- BaSrIr2 [Pmc2_1]: BEEF-vdW heat of formation -0.3 eV atom⁻¹